First-principles data

[DFT-PBEsol] zinc-blende SnGe, external pressure of 4 GPa: ΔH relative to I-4m2 = 69.82 meV per atom